Computed values

Task: estimate the r2SCAN, under hydrostatic pressure result for wolframite-type O₄ScTa.
Answer: bulk modulus under hydrostatic pressure 189 GPa

Q: What does r2SCAN+U, under hydrostatic pressure give for CaMo₂O₄ (space group Fd3̄m, cubic)?
A: The bulk modulus under hydrostatic pressure is 140 GPa.

Task: estimate the r2SCAN, under hydrostatic pressure result for antiperovskite AuORb₃.
Answer: bulk modulus under hydrostatic pressure 18.4 GPa

Q: What does r2SCAN, under hydrostatic pressure give for MnRuSn₄ (space group I422, tetragonal)?
A: The bulk modulus under hydrostatic pressure is 96.3 GPa.